First-principles data

Crystal, Symmetry, System, Theory, HSE06 formation energy of H_i⁺ at the VBM (H₂ gas reference) [eV]
HfTa2O3(PO4)2F2, P21, interstitial H, the study of a defect in HSE06 (in r2SCAN+rVV10's lattice), -2.71